Simulation summary

With r2SCAN+rVV10, we obtain for Au1 Lu1 Te2 (No. 12) a formation energy of -0.84 eV/atom.
Calculations on CrTiO3(OH) (Pmc21) with r2SCAN+U yield a volume of 9.7 Å³/atom.
Calculations on Ca2 Li5 N7 Zr3 (No. 160) with DFT-HSE06 yield a calculated least direct gap of 2.45 eV.
Calculations on F9 Rb3 W2 (No. 160) with r2SCAN+U yield a net magnetic moment of 0.00 μB/atom.
With DFT-PBE, we obtain for B2 Ta5 Zn1 (No. 140) a formation energy of -0.38 eV/atom.
With DFT-r2SCAN, we obtain for palmierite-type Ba3Nb2O8 a density of 5.32 g/cm³, an energy above competing phases of 24 meV/atom and a cohesive energy of 6.37 eV/atom.
With DFT-r2SCAN, we obtain for Li1 Mg1 N2 (No. 194) a formation energy of -0.42 eV/atom.
Calculations on As1 O6 Sb3 (No. 2) with DFT-HSE06 yield a calculated band gap of 4.23 eV.